DFT results

DFT (r2SCAN) gives K2Ag4S3 (space group C2/m) a hole effective mass along the b axis of 0.18 m0, a c-axis hole effective mass of 1.4 m0 and a m_h* (⊥ bc plane) of 5.1 m0.

DFT (r2SCAN) predicts that orthorhombic Sr₂Pd₄In₅ (space group Fmmm) has an absorption cross section per unit volume of a small sphere in water from 400 to 700 nm of 29 μm²/μm³ and an absorption cross section per unit volume of a small sphere in water from 700 to 1350 nm of 6.1 μm²/μm³.

r2SCAN+rVV10 shifted to the HSE06 gap predicts that monoclinic InSe₂ (space group C2/m) has a n(0) of 3.06, an ε_inf of 9.37, a real part of the complex refractive index at 589 nm of 3.65, an optical birefringence (λ → ∞) of 0.463, an optical birefringence at 589 nm of 0.407 and a direct absorption onset at α = 1 μm⁻¹ of 1.68 eV.

r2SCAN+rVV10 predicts that MnTl2SiPo4 (space group I-42m) has an average electron effective mass of 0.32 m0.

DFT (r2SCAN) predicts that tetragonal CePaO₄ (space group I4₁/amd) has a site-resolved magnetic moment (Ce) of 0.78 μ_B and a site-resolved magnetic moment (Pa) of 0.14 μ_B.

r2SCAN+rVV10 gives triclinic C₃₀H₂₈Cu₂N₆O₁₂ (space group P1̄) a mean atoms-in-molecules (AIM) basin volume for N of 12.7 Å3, a mean atoms-in-molecules (AIM) basin volume for H of 4.6 Å3, a mean atoms-in-molecules (AIM) basin volume for Cu of 10.2 Å3, a mean atoms-in-molecules (AIM) basin volume for C of 8.8 Å3 and a mean atoms-in-molecules (AIM) basin volume for O of 16.4 Å3.

DFT (r2SCAN) gives Y4GaSbS9 (space group Aea2) a heat of formation of -1.80 eV per atom.

r2SCAN+rVV10 gives tetragonal SiSe₂ (space group I4̄2d) a bulk elastic modulus of 28 GPa.

DFT (r2SCAN) gives TaMnCo4 (space group F-43m) an average volume per atom of 12.3 Å^3/atom.

r2SCAN+U+rVV10 predicts that KSrFeCl5 (space group C2/c) has a NN Fe–Cl separation of 2.32 Å, a NN Sr–Cl separation of 2.77 Å and a NN K–Cl separation of 3.01 Å.

DFT (r2SCAN) gives tetragonal Cu₂PS₄ (space group I4̄2m) an average volume per atom of 19.5 Å^3/atom.

r2SCAN+rVV10 shifted to the HSE06 gap gives orthorhombic C₅H₉NO₂ (space group P2₁2₁2₁) a direct absorption onset at α = 1 μm⁻¹ of 6.54 eV, a calculated absorption onset energy minus bandgap of 0.17 eV, a direct absorption onset at α = 10 μm⁻¹ of 7.24 eV, a direct absorption coefficient at 589 nm of 0.00 per μm and a maximum theoretical PV efficiency for a 0.5-micrometer-thick absorber (direct absorption only) of 0.0 %.